Computed values

Formula  System  Method  Remark  Result
intermediate minimum along the reaction coordinate for Sn–O scission by NH$_3$ in the water-solvated SnO$_2$ model cluster Sn(OH)$_3$-OSn(OH)$_3$  3 further explicit waters, etchant at 1 mol/L, a path on which the metal first binds the new group; at this point: with the bond whole and a new group other than water on the metal  B3LYP-D4/C-PCM  -  Sn-O distance (bond to the leaving group) 2.167 Å; Sn-N distance (new bond) 2.237 Å; angle between the new bond and the bond to the leaving group 85 degrees
third transition state in the aqueous cleavage of the Sn-O bond of Sn(OH)3-OZn(OH)(H2O)2 (a cluster model of an oxide of In, Ga, Zn or Sn, such as IGZO or ITO) by HF2⁻  3 further explicit waters, etchant at 1 mol/L, a path on which the metal first binds the new group; at this point: Sn-O breaks  B3LYP-D4/C-PCM  -  Sn-O distance (bond to the leaving group) 3.325 Å; magnitude of the imaginary frequency 61 cm-1
the transition state in the aqueous cleavage of the Sn-O bond of Sn(OH)3-OSi(OH)3 (a cluster model of a silicate of Sn) by acid hydrolysis with H3O⁺  3 further explicit waters, etchant at 1 mol/L, hydrolysis; at this point: Sn-O breaks  B3LYP-D4/C-PCM  -  Sn-O distance (bond to the leaving group) 2.994 Å; magnitude of the imaginary frequency 68 cm-1
second transition state in the aqueous cleavage of the Sn-O bond of Sn(OH)3-OSi(OH)3 (a cluster model of a silicate of Sn) by H2O2 (keeping its O-O bond)  3 further explicit waters, etchant at 1 mol/L, a path on which the metal first binds the new group; at this point: 2 H transfers  B3LYP-D4/C-PCM  -  Sn-O distance (bond to the leaving group) 2.154 Å; magnitude of the imaginary frequency 448 cm-1
second intermediate in the aqueous cleavage of the Sn-O bond of Sn(CH3)(OH)2-OSn(OH)2CH3 (a cluster model of a tin-oxo resist) by NH3  3 further explicit waters, etchant at 1 mol/L, a path on which the metal first binds the new group; at this point: with the bond whole and a new group other than water on the metal  B3LYP-D4/C-PCM  -  Sn-O distance (bond to the leaving group) 2.143 Å; Sn-N distance (new bond) 2.297 Å; angle between the new bond and the bond to the leaving group 166 degrees
first transition state in the aqueous cleavage of the Sn-O bond of Sn(CH3)(OH)2-OSn(OH)2CH3 (a cluster model of a tin-oxo resist) by HO2⁻ (keeping its O-O bond)  3 further explicit waters, etchant at 1 mol/L, a path on which the metal first binds the new group; at this point: Sn-O forms  B3LYP-D4/C-PCM  -  Sn-O distance (bond to the leaving group) 1.987 Å; magnitude of the imaginary frequency 61 cm-1; Sn-O distance (forming bond) 3.474 Å; angle between the forming bond and the bond to the leaving group 87 degrees
first transition state in the aqueous cleavage of the Sn-O bond of Sn(CH3)(OH)2-OSn(OH)2CH3 (a cluster model of a tin-oxo resist) by NH3  3 further explicit waters, etchant at 1 mol/L, a path on which the metal first binds the new group; at this point: Sn-N forms  B3LYP-D4/C-PCM  -  Sn-O distance (bond to the leaving group) 1.985 Å; magnitude of the imaginary frequency 120 cm-1; Sn-N distance (forming bond) 3.140 Å; angle between the forming bond and the bond to the leaving group 79 degrees
gaseous Sn(acac)⁻  triplet, anion of: (acetylacetonato)tin  ωB97X-D3(BJ)  a ground state's spin is unsure  Sn-O distance (center to ligand) 2.086 Å; O-Sn-O angle 89 degrees